A selenium-on-chlorine substitution in Sr₃SiCl₂ (C2/m) (1 in 10) was studied in DFT-LDA (remark: doubtful: it includes the strain energy of another functional's geometry), where its substitutional energy equals 0.14 eV.
Mg substituting for In in Sr3Ag9In2 (C2/m) (1 in 4) was studied in HSE06 hybrid DFT, where its density of states within about 0.4 eV of the Fermi energy equals 0.369 states/eV per atom.
Within DFT (PBEsol), La6GaSb2 (P-62m) is found to have a minimum optical phonon frequency ω_min at the Γ point (imaginary modes negative) of 21.90 cm-1.
a Fe₃Co₂(0 0 1) slab (I4/mmm) (21.1 Å film) was studied in DFT (PBEsol), where its net spin moment equals 2.33 Bohr magnetons per atom.
U₂Pt₂In (P4/mbm) was studied in PET-OMat-S (machine-learned potential) (remark: not the ground state), where its volume per atom equals 22.1 Å³/atom.
ScTiNi4Al2 (Amm2) was studied in r2SCAN meta-GGA, where its density of states within about 0.4 eV of the Fermi energy equals 0.698 states/eV per atom.
Within DFT-LDA, a LuAu₄(1 1 0) slab (I4/m) (14.1 Å film) is found to have a work function φ of 5.20 eV.
A gallium-on-tin substitution (next to 1 Ge and 3 Si) in SnGeSi₄ (P3m1) (1 in 6) was studied in MACE-MPA-0 (machine-learned potential), where its substitutional energy equals -0.33 eV.
Within DFT (PBEsol), a strontium-on-lead substitution in Rb₂ThPbS₄ (P2/m) (1 in 4) is found to have a substitutional energy of -3.25 eV.
Within r2SCAN+SOC, a Nb₂RuAl₃(101̄0) slab (P6₃/mmc) (8.9 Å film) is found to have a density of states within about 0.2 eV of the Fermi energy of 0.583 states/eV per atom.
Within DFT (PBEsol), Ca₂Pd₃AuSi₄ (P4̄m2) is found to have a density of states within about 0.4 eV of the Fermi energy of 0.470 states/eV per atom.
Within DFT-LDA, LaPd₄AlIn (I4̄m2) is found to have a density of states within about 0.4 eV of the Fermi energy of 0.439 states/eV per atom.
Within r2SCAN+D3(BJ), Hf₃TaS₂TeSe₅ (Pm) is found to have a density ρ of 7.344 g/cc, a mean nearest-neighbour distance of 2.598 angstrom, a unit-cell parameter a of 8.876 angstrom, a lattice constant b of 3.669 angstrom, a lattice constant c of 9.047 angstrom and a β (conventional cell) of 90.47 deg.
Within PET-MAD-S 1.6 (machine-learned potential), a neutral gold monovacancy in AuCu (Pmma) (32-atom cell, Cu-rich) (remark: doubtful: it relaxed to a cell whose proportions differ from the given one's by over 8%) is found to have an energy of formation of 1.15 eV.
Within r2SCAN+rVV10, a zinc-on-nickel substitution in Pd₄NiCuSn₂ (Pmmm) (1 in 4) is found to have a substitutional energy of 0.18 eV.
Within HSE06 hybrid DFT, Mg3CdSn2O8 (Pm) is found to have an E_mix (ref. Cd₂SnO₄ and Mg₂SnO₄, both Pbam) of 22.54 meV/atom.
Within HSEsol, CdMo₁₁Ir₄ (I4₁/amd) (far pair) is found to have a density of states within about 0.4 eV of the Fermi energy of 0.822 states/eV per atom.
A neutral antimony monovacancy (site 1 of 2) in In₇As₅Sb₂ (Cm) (42-atom cell, from the pure elements) was studied in r2SCAN meta-GGA (remark: doubtful), where its energy of formation equals 1.93 eV.
Within r2SCAN meta-GGA, BaMgIn₃Ga (P3m1) is found to have a density of states within about 0.4 eV of the Fermi energy of 0.476 states/eV per atom and an E_mix (ref. BaMgGa₄ and BaMgIn₄, both P6/mmm) of 22.01 meV/atom.
Within mTASK, a RhSbS(0 0 1) slab (P2₁3) (12.0 Å film) is found to have a CBM depth below vacuum of 4.06 eV.
Within r2SCAN meta-GGA, Se substituting for B in AlB2-type MnB2 (P6/mmm) (1 in 16) is found to have a density of states within about 0.4 eV of the Fermi energy of 0.314 states/eV per atom, a spin polarization near the Fermi level of 11.80 %, a M_tot per cell of 0.958 μ_B and a highest spin moment of any atom of 3.486 μ_B.
A film with its surfaces parallel to the (100) planes of VRh₂ (about 10 Å thick, with Ni for the outermost Rh) was studied in r2SCAN meta-GGA, where its work function φ equals 4.49 eV.
Within SevenNet-0 (machine-learned potential), a FeRh₅Ga₄(1 1 0) slab (P4/mmm) (6.3 Å film) is found to have a surface energy of 1.44 J/m².
Within r2SCAN meta-GGA, the (001) surface of Pt4AuSn (P21/m) (6.9 Å film) is found to have a mean nearest-neighbour distance of 2.768 angstrom, a slab thickness between the outermost nuclei of 5.112 angstrom and a minimum nearest-neighbour distance of 2.722 angstrom.
Neutral copper at an interstitial site in Pt₂S₃Se (P3m1) (36-atom cell) was studied in rVV10, where its density of states within about 0.4 eV of the Fermi energy equals 0.266 states/eV per atom.
Pt substituting for Tl (site 1 of 2) in Tl2HgGeBr6 (R3) (1 in 6) was studied in HSE06 hybrid DFT, where its theoretical HOMO-LUMO gap equals 1.411 eV, its M_tot per cell equals 1 μ_B and its highest spin moment of any atom equals 0.517 μ_B.
The (101̄0) face of CsMgI₃ (cesium magnesium iodide) (P6₃/mmc) (21.1 Å film) was studied in DFT-LDA, where its VBM depth below vacuum equals 5.47 eV.
HfSeH₂ (R3̄m) was studied in HSE12s+SOC, where its theoretical band gap E_g equals 1.31 eV.
Within HSE06 hybrid DFT, neutral nitrogen at an interstitial site in La₂RhSi₃ (P6/mmm) (24-atom cell) is found to have a density of states within about 0.4 eV of the Fermi energy of 0.312 states/eV per atom.
Within DFT (PBEsol), CoAs₂O₆ (P3̄1m) (remark: not the ground state) is found to have a volume per atom of 9.8 Å³/atom.
Within HSE06 hybrid DFT, a PtCu(0 0 1) slab (I4₁/amd) (15.2 Å film) is found to have a work function φ of 5.42 eV.
Within MACE-MPA-0 (machine-learned potential), LaY₂Fe₈Ni (R3m) is found to have a volume per atom of 15.9 Å³/atom.